Computed values

- monoclinic ZrO2 in P21/c, La on Zr's site, charge +2, spin 3/2, about C1 symmetry, nucleus: Zr with 7 O at 2.01 to 2.35 Å, 6.66 Å from the atom with the most spin: PBEsol on HSE06 geometries (remark: a lower, rearranged state exists; the isotropic part is numerically unsure by about 3 MHz; the isotropic part lacks core polarization) isotropic ⁹¹Zr hyperfine coupling a 3.16 MHz
- gas-phase ion-pair dissociation e⁻ + AsH₂ → AsH⁺ + H⁻ + e⁻: B2GP-PLYP-D3(BJ)//ωB97X-D3(BJ) (remark: not checked against measurements) thermochemical threshold energy at 0 K 11.83 eV
- 4H-SiC in P6₃mc, hexagonal, defect pair of a Si-site vacancy and Cl substituting for C (V(Si)–Cl(C)), 4H polytype, charge 0, spin 1/2, on the hexagonal site of C and the quasi-cubic site of Si, about C1 symmetry, nucleus: Si with 4 C at 1.84 to 1.90 Å, 1.84 Å from the atom with the most spin, the higher in isotropic coupling's size of 2 such: DD-PBE0 on HSE06 geometries (remark: the isotropic part lacks core polarization) isotropic ²⁹Si hyperfine coupling a 25.3 MHz, axial ²⁹Si hyperfine coupling b (A∥ = a + 2b) 0.36 MHz
- InGaZnO₄ in a low-density amorphous state at 4.75 g/cm³, O atom (bonded to 2 Ga and 1 Zn; to 1 In, 1 Ga and 1 Zn without the defect; 2.14 Å from the defect) at an O vacancy (charge +2; the missing O was bonded to 2 In, 1 Ga and 1 Zn; nearest metals Ga at 2.1 Å, In at 2.2 Å, In at 2.7 Å, Zn at 2.9 Å and Ga at 3.1 Å): r2SCAN meta-GGA (remark: not checked against measurements; a learned potential made the glass; includes a lasting rearrangement of the glass; without the cell's charged background, about 0.2 eV higher per unit of positive charge; with the core hole its sign may differ) initial-state O 1s binding-energy shift (relative to its element's mean in the defect-free film) 0.13 eV, initial-state O 1s binding-energy shift (relative to the same atom without the defect) 0.55 eV
- Si adatom on free-standing monolayer 2H-MoTe₂: dielectric-dependent range-separated hybrid r²SCAN (remark: the defect holds the carrier little better than the perfect sheet does; the same atoms are lower as another defect; a charge is only barely stable; such values missed their lab check) transition level above valence band (0/-1) 1.80 eV, transition level below conduction band (0/-1) 0.11 eV, transition level relative to the vacuum level (0/-1) -3.60 eV, transition level above valence band (-1/-2) 2.09 eV, transition level below conduction band (-1/-2) -0.19 eV, transition level relative to the vacuum level (-1/-2) -3.31 eV
- two hcp ruthenium(0001) electrodes joined by 28.1 oxygen atoms per square nanometre, layers listed bottom to top, close-packed directions aligned: LAK + Landauer transport (remark: the same calculation in r2SCAN missed its lab check on sharp joins of pure metals; an idealized interface; tunneling, so only an order of magnitude; a lower structure may exist) specific resistance 241 fΩ m², mean electron reflection probability 99.8 %, Landauer conductance per area 0.004140 ×10¹⁵ S/m²
- unsupported 5-cation-layer Hf₀.₅Zr₀.₅O₂ (101) slab cleaved from the tetragonal P42/nmc phase, Miller indices referred to a 3.6 × 3.6 × 5.2 Å cell, alternating Hf and Zr planes, 4 O adsorbed as peroxide per 45 Å² cell on each surface: r²SCAN+rVV10 (remark: not checked against measurements; it may have no barrier to the lower form; only metastable) effective coordination number in cation layer 1 (counted from the face with the higher vacuum level) 7.2, effective coordination number in cation layer 2 (counted from the face with the higher vacuum level) 6.4, effective coordination number in cation layer 3 (counted from the face with the higher vacuum level) 6.4, effective coordination number in cation layer 4 (counted from the face with the higher vacuum level) 6.2, effective coordination number in cation layer 5 (counted from the face with the higher vacuum level) 7.5
- Si₃N₄ (amorphous, 4.3 NH₂ + 4.3 NH per nm²), surface N atom (bonded to H and 2 Si, and to Al of the adsorbate; 0.9 Å below the adsorbate-free surface's top heavy atom) beside intact adsorbed AlMe2Cl, coverage 0.86 × 10¹⁴ cm⁻²: PBEsol ΔSCF on r²SCAN+rVV10 geometries (remark: its lab check passed, but had no case like this; one small patch, and a learned potential made the glass; the surface is metastable, as it has a lower form) core-level N 1s binding energy (from the vacuum level of the adsorbate-free surface, calibrated to one measured line) 402.26 eV, core-level N 1s binding-energy shift (relative to the substrate's own line) 1.09 eV
- SiMe3F adsorbed on bare cubic TaN(100), distorted, molecularly adsorbed at 0.65 per nm²: r²SCAN+rVV10 (remark: this method missed its lab check; the thin slab distorts; the surface is metastable, as it has a lower form; at best metastable, as a reacted form is lower in r2SCAN+rVV10) adsorption energy (negative if bound) -0.93 eV
- corundum (Al₂O₃), defect pair of H at an interstitial site and Mg substituting for Al (Hᵢ–Mg(Al)), charge state -1, total spin 1/2, approximate point group C3: PBEsol on HSE06 geometries (remark: this charge is never the stable one) net spin on all the Al atoms 0.02 electrons, net spin on all the H atoms 0.62 electrons, net spin on all the Mg atoms 0.01 electrons, net spin on all the O atoms 0.35 electrons
- clean Mo(110) surface, Cl atom (bonded to 3 Mo of the surface; one of 2 alike) of reacted SiH2Cl2 (split into SiH2 (on Mo) and 2 × Cl (on Mo)), coverage 0.89 × 10¹⁴ cm⁻²: r²SCAN ΔSCF on r²SCAN+rVV10 geometries (remark: its lab check passed, but had no case like this; other products may be lower) core-level Cl 2p3/2 binding energy (from the Fermi level, calibrated to one measured line) 199.34 eV
- zinc-blende Si₀.₅Ge₀.₅, F at an interstitial site (Fᵢ), chemically ordered alloy, total spin moment of 0 μ_B in the +1 charge state and 1 μ_B in the 0 charge state: HSE06 hybrid DFT (remark: the same atoms are lower as another defect; one charge is never the lowest (negative U); from an extrapolated curve; such values missed their lab check) relaxation energy (charge 0, from the geometry of charge +1) 0.21 eV, Huang Rhys factor (charge 0, from the geometry of charge +1) 14
- Y3AlC in Pm-3m, r2SCAN structure: HSE06 hybrid DFT (remark: its Fermi surface is small, so slight doping could change this greatly) ballistic conductance per area (across the (001) plane) 0.0377 ×10¹⁵ S/m², ballistic conductance per area (across the (110) plane) 0.0343 ×10¹⁵ S/m², ballistic conductance per area (across the (111) plane) 0.0348 ×10¹⁵ S/m²
- the gas-phase dissociation Ni(CO)2(OH2)⁺ → Ni(CO)2⁺ + H2O: ωB97M-V//ωB97X-D3(BJ) (remark: not checked against measurements; unsure, as CCSD(T) disagrees; the double hybrid and the other functionals disagree) dissociation energy at 0 K 1.24 eV
- bare Cu(100) surface, ordered monolayer of the carboxylic acid C7H6O2 (R-COOH → RCOO* + ½ H2, R = phenyl), coverage 3.94 molecules nm⁻², 2 per surface cell: rev-vdW-DF2 (remark: this kind of calculation missed its lab check) monolayer thickness (from the uncoated surface's top atom to the molecules', not counting H) 5.9 Å
- gas-phase ion-pair formation e⁻ + SnCl(OEt) → Sn(OEt)⁺ + Cl⁻ + e⁻: PBE0-D3(BJ)//ωB97X-D3(BJ) (remark: not checked against measurements) thermochemical threshold energy at 0 K 7.02 eV
- Pt in Fm3̄m, cubic, vacancy-trapped fluorine, vacancies in thermal equilibrium, F₂ partial pressure of 1 bar, neglecting compound formation: PBEsol on rescaled r²SCAN geometries (remark: not checked against measurements; run without spin, though r2SCAN would give the crystal moments) log10 of the solubility in F atoms per host atom (100 °C) -11.7, log10 of the solubility in F atoms per host atom (400 °C) -7.9, log10 of the solubility in F atoms per host atom (800 °C) -6.0
- CaSi in Cmcm, orthorhombic, random vacancies on the Ca sublattice, 12% of Ca sites, equivalent to 6.2 per 100 total lattice sites: DFT (PBEsol) shortest distance from Ca to the nearest Ca 3.46 Å, shortest distance from Ca to the nearest Si 2.88 Å, shortest distance from Si to the nearest Si 2.32 Å
- reaction Al(Me-amd)Cl* → Al(Me-amd)* + Cl* on Al-terminated θ-CuAl2(001), Me-amd: N,N'-dimethylacetamidinate: RPBE//rev-vdW-DF2 (remark: this method puts whole depositions too far uphill) reaction energy (each species adsorbed separately) 0.52 eV
- unpassivated germanium (100) in the p(2×2) tilted-dimer structure, Hf atom (in C9H24HfN3; bonded to 3 N, and to 2 Ge of the surface) of the adsorbed product of the step Hf(NEtMe)4 → Hf(NEtMe)3* + NEtMe*, coverage 0.78 × 10¹⁴ cm⁻²: r²SCAN on r²SCAN+rVV10 geometries (remark: the product may have lower forms) Bader charge of Hf (ground state) 2.06 e
- PbZrO₃ in Pbam, orthorhombic, Al substituting for Pb (Al(Pb)), Wyckoff position 4h, coordinated by 8 O at 2.73 Å on average: HSE06 hybrid DFT distance from the Al atom to its nearest neighbour, O (charge +1) 1.82 Å, displacement of the Al atom from the lattice site (charge +1) 0.63 Å, distance from the Al atom to its nearest neighbour, O (charge 0) 1.80 Å, displacement of the Al atom from the lattice site (charge 0) 0.70 Å, distance from the Al atom to its nearest neighbour, O (charge -1) 1.89 Å, displacement of the Al atom from the lattice site (charge -1) 0.88 Å
- SiH₃SiH₂(ads) → SiH₃(ads) + SiH₂(ads) on CoSi₂(111) with Si termination: r²SCAN+rVV10//rev-vdW-DF2 (remark: not checked against measurements; a bond is so stretched that an adsorbate may be little more than its pieces) reaction energy (each species adsorbed separately) -0.26 eV
- antipolar orthorhombic (Pbca) Hf0.5Zr0.5O2 with Ti on 6.25% of the cation sites, clamped to the polar phase's (111) plane at -1% biaxial strain, in its own lowest orientation, one quasi-random Hf15Zr15Ti2O64 cell: r²SCAN+rVV10 effective coordination number of O 3.4, mean bond length of O 2.124 Å
- gas-phase reaction W(OiPr)5 → W(OiPr)4 + OiPr: a collision-limit estimate on PBE0-D3(BJ) (remark: not checked against measurements) log10 of an upper bound on the high-pressure rate constant in s⁻¹ (200 °C) -15.7, log10 of an upper bound on the high-pressure rate constant in s⁻¹ (300 °C) -9.5, log10 of an upper bound on the high-pressure rate constant in s⁻¹ (400 °C) -5.2